[r2SCAN meta-GGA] Sr3In3Sn2 (Cmcm): shortest In–Sn distance = 2.97 Å, shortest Sr–In distance = 3.38 Å, shortest Sr–Sn distance = 3.49 Å
[r2SCAN meta-GGA] Zr10VBi5 (I422): per-atom electron population of the occupied Zr(4d) states = 3.2, barycentre of the filled part of the Zr 4d band referenced to the Fermi energy = -1.61 eV, per-atom electron population of the occupied V(3d) states = 3.8, barycentre of the filled part of the V 3d band referenced to the Fermi energy = -1.45 eV, per-atom electron population of the occupied Bi(6s) states = 1.6, barycentre of the filled part of the Bi 6s band referenced to the Fermi energy = -11.81 eV